Formula	Case	Method	Remark	Result
isolated slab with 8 metal-atom layers built from bulk P21/c ZrO2 in the (-101) orientation	1 added O (peroxo) per side per 35 Å² cell	r2SCAN+rVV10	the same calculation in HSE06 missed its lab check; the k-mesh can miss a band edge	IE from the bulk valence band edge (higher-E_vac face) 8.19 eV; ionisation potential from the bulk valence band maximum at the lower-vacuum-level face 7.06 eV
first transition state in the aqueous cleavage of the Ti-N bond of Ti(OH)3-NHTi(OH)3 (a cluster model of the oxidised surface of a nitride of Ti) by HF2⁻ with NH4⁺	3 further explicit waters, etchant at 1 mol/L, its parts already together, a path on which the metal first binds the new group; at this point: Ti-F forms and H transfer	ωB97M-V/SMD//B3LYP-D4	-	bond order (Wiberg) of the Ti–N linkage to the departing fragment 0.46; IAO-derived charge of the titanium center 1.40 e; IAO-derived partial atomic charge on the N being displaced -0.94 e; bond order (Wiberg) of the nascent Ti–F bond 0.30
a-SiO2 with 4.1 OH/nm²	reaction O-H* + Si2H6 → O-SiH3* + SiH4 (first ligand exchange), in-plane supercell area 1.45 nm²	transition-state theory on ωB97M-V//r2SCAN+rVV10	r2SCAN+rVV10 missed its lab check on barriers; one patch of a glass that a learned potential made	log10 of the reaction rate per free site in s⁻¹ from the gas at 1 Torr and 100 °C -17.7; log10 of the reaction rate per free site in s⁻¹ from the gas at 1 Torr and 200 °C -13.7; log10 of the reaction rate per free site in s⁻¹ from the gas at 1 Torr and 300 °C -11.0; log10 of the reaction rate per free site in s⁻¹ from the gas at 1 Torr and 400 °C -9.1; log10 k (s⁻¹) for barrier crossing from the adsorbed state, 100 °C -14.1; log10 k (s⁻¹) for barrier crossing from the adsorbed state, 200 °C -8.7
gas-phase reaction ReEt(CO)5 → ReEt(CO)4 + CO	-	a collision-limit estimate on CCSD(T)//PBE0-D3(BJ)	not checked against measurements	log10 of the upper limit to the high-pressure-limit rate constant (s⁻¹) at 200 °C 4.8; log10 of the upper limit to the high-pressure-limit rate constant (s⁻¹) at 300 °C 7.0; log10 of the upper limit to the high-pressure-limit rate constant (s⁻¹) at 400 °C 8.5